Calculated properties

[r2SCAN] cubic HfTi3N4 (space group Pm-3m): ω_max = 729 cm-1, average phonon frequency = 364 cm-1, Debye temperature θD from the average phonon frequency = 697 K, max. phononic bandgap width = 160 cm-1, zero-point energy (ZPE) = 67.6 meV atom⁻¹, isochoric specific heat capacity (298 K) = 0.402 J/g·K
[r2SCAN] Ba3Au3O (space group C2/m): ω_max = 355 cm-1